With PBE+D3(BJ), we obtain for ordered SnTe0.5S0.5Se [P2/m] a mean layer spacing of 6.046 Å.
With PET-OMAD-S (machine-learned potential), we obtain for hexagonal ordered Ta<sub>0.5</sub>Nb<sub>0.5</sub>C [P-6m2] (remark: without LO-TO splitting) a highest Γ-point phonon frequency of 656 cm-1.
With DFT (r2SCAN), we obtain for Si<sub>C</sub> in hafnium indium carbide MAX phase [P6<sub>3</sub>/mmc] (1 of 8 replaced) a substitutional energy of 3.27 eV.
Calculations on neutral Li<sub>i</sub> in trigonal Al<sub>2</sub>GaPAs<sub>2</sub> [P3m1] (24-atom supercell) with DFT (PBEsol) yield a maximum atomic displacement in the host lattice of 0.066 Å.
With r²SCAN+D3(BJ), we obtain for O substituting for N (site 4 of 4) in α-Si3N4 [P31c] (1 in 16) (remark: doubtful: it includes the strain energy of another functional's geometry) a substitutional energy of 1.78 eV.
With PET-OMat-S (machine-learned potential), we obtain for trigonal Si<sub>6</sub>Sn<sub>5</sub>Ge [P31m] an E<sub>form</sub> of 0.12 eV atom⁻¹.
Experimentally, undoped HfO2 (monoclinic, P21/c) has a band gap of 5.7 eV. With HSE06@PBE, we obtain for Si<sub>Hf</sub> in m-hafnium dioxide (1 of 8 replaced) a computed largest eigenvalue gap in the neighborhood of the Fermi level of 6.087 eV and a computed E<sub>gap</sub> (HOMO-LUMO) of 6.087 eV.
With BLYP, we obtain for S substituting for N in NbW2C2N [P3m1] (1 in 4) (remark: doubtful: it includes the strain energy of another functional's geometry) a substitutional energy of 2.45 eV.